DFT results

r2SCAN-D4//ωB97X-D3(BJ) run on gas-phase oxidative addition Mo(CH2CHCH2)Cp(CO) + SiH2Cl2 → Mo(CH2CHCH2)(SiH2Cl)CpCl(CO) (remark: the same calculation in ωB97M-V missed its lab check on transition metals' reaction enthalpies) finished: heat of reaction ΔH at 298 K = -90.5 kJ/mol
optB88-vdW//PBE0-D3(BJ) run on the gas-phase reaction SiCl3OH → SiCl2OH + Cl (remark: not checked against measurements) finished: ΔH_rxn at 298 K = 441.5 kJ/mol
ωB97M-V//ωB97X-D3(BJ) run on protolytic elimination of CH₄ from Zn(CH₃)₂ + CH₃OH to form Zn(CH₃O)(CH₃) in the gas phase finished: heat of reaction ΔH at 298 K = -57.1 kJ/mol, reaction free energy ΔG at 100 °C and 1 bar = -53.9 kJ/mol, reaction free energy ΔG at 200 °C and 1 bar = -52.5 kJ/mol, reaction free energy ΔG at 300 °C and 1 bar = -50.9 kJ/mol, reaction free energy ΔG at 400 °C and 1 bar = -49.2 kJ/mol
CCSD(T)//PBE0-D3(BJ) run on gas-phase reaction SiH2Me2 + H2O → SiHMe2(OH) + H2 finished: heat of reaction at 298 K (ΔH, negative if exothermic) = -87.2 kJ/mol
r2SCAN-D4//PBE0-D3(BJ) run on gas-phase reaction BBr3 + H2S → BBr2(SH) + HBr (remark: not checked against measurements) finished: heat of reaction at 298 K (ΔH, negative if exothermic) = -8.1 kJ/mol
CCSD(T)//PBE0-D3(BJ) run on gas-phase reaction Al(hfac)Cl2 → Al(CF3)Cl2 + CF3C(O)CHCO, hfac: hexafluoroacetylacetonate (remark: not checked against measurements) finished: ΔH_rxn at 298 K = 358.7 kJ/mol
PBE0-D3(BJ) run on gas-phase reaction TiCl3(NHtBu) → TiCl3(NH2) + Me2C=CH2 (remark: not checked against measurements) finished: heat of reaction at 298 K (ΔH, negative if exothermic) = 89.8 kJ/mol, entropy change of the reaction at 298 K and 1 bar = 193 J/(mol K)
r2SCAN+rVV10//PBE0-D3(BJ) run on gas-phase reaction Ru(tmm)(CO)3 → Ru(CO)3 + tmm, tmm: trimethylenemethane (remark: not checked against measurements; a species has a lower, rearranged form) finished: ΔH_rxn at 298 K = 411.7 kJ/mol
PW6B95-D3(BJ)//ωB97X-D3(BJ) run on MoO₂F₂ + N₂H₄ → MoO(NH₂NH)(OH)F₂ (addition, gas phase) (remark: not checked against measurements) finished: heat of reaction ΔH at 298 K = -56.6 kJ/mol
ωB97M-V//PBE0-D3(BJ) in PySCF run on gas-phase reaction Hf(iPr)(OMe)3 → HfH(OMe)3 + propene (remark: not checked against measurements) finished: heat of reaction at 298 K (ΔH, negative if exothermic) = 96.8 kJ/mol
ωB97M(2)//PBE0-D3(BJ) run on the gas-phase reaction PH2(iPr) → PH + C3H8 (remark: not checked against measurements) finished: heat of reaction at 298 K (ΔH, negative if exothermic) = 196.8 kJ/mol
r2SCAN-D4//PBE0-D3(BJ) run on gas-phase reaction WHBr5 → WBr4 + HBr (remark: not checked against measurements) finished: heat of reaction at 298 K (ΔH, negative if exothermic) = 0.5 kJ/mol
PBE0-D3(BJ)//ωB97X-D3(BJ) run on silylation channel of the gas-phase Si(CH₃)₄ + SiH₄ reaction leading to CH₃Si(CH₃)₂SiH₃ + CH₄ (remark: not checked against measurements) finished: heat of reaction ΔH at 298 K = -4.7 kJ/mol
ωB97M(2)//PBE0-D3(BJ) run on gas-phase reaction In(OtBu)3 + H2O → In(OH)(OtBu)2 + tBuOH (remark: not checked against measurements) finished: heat of reaction at 298 K (ΔH, negative if exothermic) = 10.1 kJ/mol
PBE0-D3(BJ) run on gas-phase reaction In(acac)3 + NH3 → In(NH2)(acac)2 + Hacac, acac: acetylacetonato (remark: not checked against measurements) finished: heat of reaction at 298 K (ΔH, negative if exothermic) = 95.7 kJ/mol, entropy change of the reaction at 298 K and 1 bar = 66 J/(mol K)
r2SCAN-D4//PBE0-D3(BJ) run on gas-phase reaction SiBr2(CH3)2 → C2H6 + SiBr2 (remark: not checked against measurements) finished: ΔH_rxn at 298 K = 217.9 kJ/mol